Calculated properties

| Formula | Symmetry | Method | Absorption cross section per unit volume of a small sphere in water from 400 to 700 nm [μm²/μm³] | Absorption cross section per unit volume of a small sphere in water from 700 to 1350 nm [μm²/μm³] |
|---|---|---|---|---|
| LaNi2Au3 | Imm2 | r2SCAN | 17 | 4.3 |
| Sc6Bi3Sb2Te | #12 | r2SCAN+rVV10 | 12 | 5.0 |
| SrAg6Sn6 | #71 | r2SCAN | 12 | 3.6 |
| La3Bi2Se | #71 | r2SCAN+rVV10 | 11 | 5.0 |
| Co2SeS3 | #164 | r2SCAN+rVV10 | 17 | 7.4 |
| DyAu2Si2 | #139 | r2SCAN | 13 | 6.1 |
| YCoRuSi2 | #119 | r2SCAN | 18 | 6.9 |
| Ba2Pt4Ge3Bi | P-4m2 | r2SCAN | 24 | 5.5 |
| MgZr3C | #63 | r2SCAN | 18 | 6.0 |
| Ca3Mg8Zn3 | #71 | r2SCAN | 20 | 2.4 |
| Ca3ZnAl3Si2 | #189 | r2SCAN | 13 | 3.3 |
| Y2Ir4InSn3 | #115 | r2SCAN | 18 | 6.5 |
| CaIr4Ge6 | #121 | r2SCAN | 7.4 | 5.2 |
| YAgZn10 | #47 | r2SCAN | 11 | 4.8 |
| ScCu2 | #139 | r2SCAN | 15 | 7.7 |
| Na2MgIn | #216 | r2SCAN | 13 | 7.5 |
| GeSiTe3 | #162 | r2SCAN+rVV10 | 6.7 | 5.1 |
| Y6InGe2Te3 | #12 | r2SCAN+rVV10 | 15 | 8.3 |
| Sr3Zn2Ga4 | #187 | r2SCAN | 22 | 7.2 |
| SrAuIn4 | #51 | r2SCAN | 11 | 3.3 |
| Ti4Mn3Al | #123 | r2SCAN | 9.3 | 3.7 |
| Pd3Au2Ge | #65 | r2SCAN | 22 | 5.0 |
| Sc5Ru4Pd | P4/mmm | r2SCAN | 16 | 8.3 |
| Sc3RuSi3 | #62 | r2SCAN | 15 | 5.8 |
| PdGe3Te4 | #44 | r2SCAN+rVV10 | 9.5 | 2.2 |
| Zr5Zn4Si4 | #87 | r2SCAN | 11 | 5.1 |
| CoNi3P2 | #72 | r2SCAN | 16 | 5.9 |
| Sc2AlSnC | P4/mmm | r2SCAN | 13 | 6.0 |
| Zn4Al3 | #12 | r2SCAN | 4.2 | 1.5 |
| Ca2LaCu2Zn2Si4 | #71 | r2SCAN | 12 | 7.4 |
| Y2NiZn3 | #25 | r2SCAN | 31 | 4.1 |
| Rh4IrIn5 | P4/mmm | r2SCAN | 19 | 6.8 |